Calculations on Se5S [P1] (-2% uniaxial strain along [001]) with GLLB-SC (remark: doubtful) yield a directionally averaged hole effective mass (harmonic mean) of 0.426 mₑ.